| Formula | Space group | Method | Result |
|---|---|---|---|
| SnZn3Sc4 | R-3m | r²SCAN | nearest-neighbour bond length d(Sc–Zn) 2.77 Å; nearest-neighbour bond length d(Sc–Sn) 2.97 Å |
| La4As2PSe | P2/m | r2SCAN+rVV10 | absorptive part of the interband relative permittivity at 0.5 eV 1.5; absorptive part of the interband relative permittivity at 0.75 eV 0.35; absorptive part of the interband relative permittivity at 1 eV 0.19; absorptive part of the interband relative permittivity at 1.25 eV 0.35; absorptive part of the interband relative permittivity at 1.5 eV 1.4; absorptive part of the interband relative permittivity at 2 eV 5.8 |
| CeTl2CsCl6 | P2_1/c | r2SCAN+U | μ0M 0.032 T |
| Fe4P3 | C2/m | r²SCAN | largest local spin moment inside an integration sphere 2.42 Bohr magnetons |